DFT results

Compound & Symmetry & Functional & Electron effective mass m* [m₀] \\
\hline
CaLaNO & R3m & DFT-PBEsol & 0.60 \\
MgHg2BeTe4 & P-4m2 & TPSS & 0.09 \\